DFT results

Q: What does r2SCAN+rVV10 give for initially clean amorphous HfO$_2$ after adsorption of 7.5 HF/nm² (lateral cell area of 1.20 nm²) (remark: a rebuilt layer, which a real surface needn't reach; one patch of a glass that a learned potential made)?
A: The mean Bader charge before modification of surface Hf bonded to 1 F of the added atoms is 2.66 e, the avg. Bader partial charge, surface Hf carrying 1 added F, after modification is 2.75 e, the initial mean bond distance to back-bonded O neighbors, intact bonds, for surface Hf that takes up 1 added F is 2.115 Å and the mean d(Hf–O) of intact back bonds, post-modification, surface Hf with 1 added F is 2.131 Å.

Task: estimate the r2SCAN+rVV10 result for restructured a-InGaZnO$_4$ with OH groups after adsorption of 1.7 HF molecules per nm² (lateral cell area of 1.16 nm²) (remark: a rebuilt layer, which a real surface needn't reach; one patch of a glass that a learned potential made).
Answer: mean Bader charge before modification of surface O bonded to 1 H of the added atoms -1.27 e, avg. Bader partial charge, surface O carrying 1 added H, after modification -1.27 e, mean length of the intact back bonds to Ga, Zn before the modification (surface O bonded to 1 H of the added atoms) 1.870 Å and mean length of the intact back bonds to Ga, Zn after the modification (surface O bonded to 1 H of the added atoms) 2.027 Å